Simulation summary

Calculations on Mg<sub>2</sub>K<sub>3</sub>Cl<sub>7</sub> (I4/mmm, tetragonal) with r²SCAN+rVV10 yield a calculated VBM–CBM gap of 5.60 eV.
Calculations on CuK<sub>2</sub>P (Cmcm, orthorhombic) with r²SCAN+rVV10 yield a pressure derivative of the average refractive index (dn/dP) of 22.56 10⁻³ per GPa, a largest stress-optical coefficient of 99.1 per TPa, a maximum acousto-optic figure of merit M<sub>2</sub> for longitudinal waves of 183.47 10⁻¹⁵ s³/kg and a largest Brillouin scattering figure of merit n⁷p²/ρv of 715.9 10⁻⁹ m² s/kg.